Computed values

formula & symmetry & system & functional & remark & result \\
\hline
monoclinic Ca$_{3}$HfO$_{8}$Sr$_{3}$ & No. 12 & - & DD-RSH-CAM & - & computed energy gap 6.9 eV \\
orthorhombic KPtRbTe$_{2}$(100) & No. 44 & film thickness 8.0 Å & sX-LDA & - & WF 3.6 eV \\
trigonal Ga$_{5}$RhZr$_{3}$ & No. 157 & neutral zirconium vacancy, 27 atoms per supercell & HSE & - & mean density of states in a window of roughly ±0.4 eV centred on E$_{F}$ 0.257 states/eV per atom \\
monoclinic Al$_{6}$As$_{6}$GaSb & No. 8 & neutral aluminum-on-arsenic antisite (site 2 of 6), relative to the pure elements, supercell of 42 atoms & vdW-DF2 & doubtful: it includes the strain energy of another functional's geometry & E$_{form}$ 3.1 eV \\